Calculations on AgPN2 [#122] (temperature: 300) with PET-OMAD, anharmonic (SCPH), on a structure that the potential relaxed and DFT didn't yield a degree of anharmonicity σ at 300 K from SCPH with a machine-learning interatomic potential, neglecting zero-point vibrations of 0.16.